DFT results

Task: estimate the DFT-PBEsol result for interfacial Zr in the Rh(111)/Al2O3(0001) coincidence interface (alpha polymorph of Al2O3, Al-terminated) (1 solute per 0.75 nm², 3:1 surface unit cell match, twist angle 30°, Al2O3 strain -2.2% and -2.2%) (remark: the same calculation in r2SCAN missed its lab check; an idealized interface, with no sites tried inside the Al2O3; the cell's two interfaces act on each other across the thin layer; a lower structure may exist; a lower, rearranged form isn't counted).
Answer: change in ideal work of separation per segregant atom, Rice-Wang thermodynamic model, segregant on the Rh fracture surface (negative if embrittling) -0.03 eV